clean (10-10) surface of ruthenium, reaction MoCl5 → MoCl4* + Cl*, 0.92 nm² cell by r2SCAN+rVV10 (remark: r2SCAN+rVV10's magnetism here may be an artefact) => Bader charge on the reacting Mo atom in the transition state 1.34 e, Bader charge on the reacting Cl atom in the transition state -0.47 e